Simulation summary

Bi7ILa8O32 [P1, #1], no spin by DFT (r2SCAN) => E_f -2.10 eV per atom